Computed values

Within MACE-MPA-0 (machine-learned potential), PtNiGeSi in Pm, #6 is found to have a lowest q = 0 optical phonon frequency ν_opt (minus sign if imaginary) of 68.38 cm-1.